Calculated properties

[r2SCAN meta-GGA] Be and Si co-doped wurtzite GaN (8.33% and 8.33% of cation sites, respectively), zero stress, one Ga40Be4Si4N48 special quasirandom structure (SQS), single-domain (remark: the same calculation in r2SCAN+rVV10 missed its lab check): piezoelectric strain constant d33 = 2.0 pm/V, piezoelectric strain constant d31 = -1.1 pm/V, piezoelectric strain constant d15 = -2.2 pm/V, thin-film piezoelectric coefficient d33,f along c, substrate-clamped = 1.44 pm/V
[LAK on r²SCAN geometries] non-crystalline In-Zn oxide of metal composition In:Zn = 2:1, O atom (bonded to 2 In and 1 Zn; 3.90 Å from the defect) at interstitial H (charge -1; as a hydroxyl; nearest metals In at 2.5 Å, Zn at 2.6 Å, In at 2.7 Å, In at 2.9 Å and In at 2.9 Å) (remark: such values missed their lab check; a learned potential made the glass; it may ionize in a larger cell; metals trap two of the electrons, and in HSE06 such forms are almost never as stable as charge +1; includes a lasting rearrangement of the glass): C_Q(¹⁷O) = 5.10 MHz
[rev-vdW-DF2] the reaction MoO2Cl2(g) + 1/2 chd(g) → Mo(s) + 1/3 C6H6(g) + CO2(g) + 2 HCl(g), chd: 1,3-cyclohexadiene (remark: this method missed its lab check, putting depositions too far uphill): electronic energy of reaction = 1.33 eV, ΔG_rxn (200 °C, each gas at 1 bar) = 0.09 eV, ΔG_rxn (300 °C, each gas at 1 bar) = -0.13 eV, ΔG_rxn (400 °C, each gas at 1 bar) = -0.36 eV
[DD-PBE0 on HSE06 geometries] sapphire (Al2O3), vacant aluminum site, charge -2, spin 1/2, about C1 symmetry, nucleus: Al with 6 O at 1.83 to 1.95 Å, 1.87 Å from the atom with the most spin (remark: the isotropic part lacks core polarization): isotropic ²⁷Al HFCC = -24.6 MHz, b(²⁷Al) = (A∥ − A_iso)/2 = 1.31 MHz
[scalar-relativistic ωB97M-V] an isolated pair of neutral Be and Ni atoms, lowest electronic state found, relative to the separate atoms (remark: not checked against measurements): interatomic potential at 1.4 Å = 0.945 eV, interatomic potential at 1.5 Å = 0.049 eV, interatomic potential at 1.6 Å = -0.448 eV
[ωB97M(2) with measured sublimation enthalpies and rev-vdW-DF2's formation energy of the solid] reaction 6 Al(CH3CH(CH2)CH3)3(g) + 1/2 [ScI3]2(g) → Al3Sc(s) + 3 Al(CH3CH(CH2)CH3)2I(g) + 12 CH3C(CH2)CH3(g) + 6 H2(g) (remark: the same calculation in ωB97M-V missed its lab check): ΔrH(298 K) = 7.80 eV
[HSE06 hybrid DFT] β-Si3N4, aluminum in an interstitial position (remark: a lower state may be missing; a further charge may be stable; this method missed its lab check): most positive thermodynamically stable charge state = 3 e
[r²SCAN-D4//ωB97X-D3(BJ)] the gas-phase dissociative electron attachment e⁻ + HfF3Cl → HfF2Cl⁻ + F (remark: not checked against measurements): 0 K thermochemical threshold energy = 5.83 eV
[LDA on r²SCAN+rVV10 geometries] Mg in place of Ga paired with O in place of N at the 180° domain wall on (10-10) in wurtzite GaN, the zigzag inversion boundary IDB*, charge 0, defect at (0.333, 0.667, 0) and (-0.333, 0.333, 0) of the non-polar parent's cell, one defect per 99 Å² of wall, wall moving held flat (remark: not checked against measurements): overall migration barrier of the domain wall past the defect in the easier direction = 3.764 eV, ΔE_barrier for the DW to pass the defect, overall, harder direction = 3.767 eV, energy barrier for moving the defect-free domain wall over the same wall area = 3.459 eV
[rev-vdW-DF2//PBE0-D3(BJ)] the gas-phase reaction Ti(CH3)2Cp2 → TiCp2 + C2H6 (remark: the same calculation in ωB97M-V missed its lab check on main-group barriers; the products need a change of spin): one-step enthalpy of activation, 298 K = 145.4 kJ mol⁻¹
[scalar-relativistic PBE0] isolated neutral F–Au diatomic system, lowest-lying state found, central collision (b = 0), energy in the centre-of-mass frame (remark: not checked against measurements): distance of closest approach r0 at E = 1000 eV = 0.511 Å, distance of closest approach r0 at E = 3000 eV = 0.3475 Å
[r²SCAN+rVV10] SiH2Cl2/fluorinated rutile-SnO2(110) (F_t 4.7 nm⁻², F_br 4.7 nm⁻²), undissociated, 0.78 molecules/nm² (remark: not checked against measurements; depends on the slab's thickness; at best metastable, as a reacted form is lower in r2SCAN+rVV10): adsorption energy, defined as E(adsorbate/surface) − E(surface) − E(free adsorbate) = -0.37 eV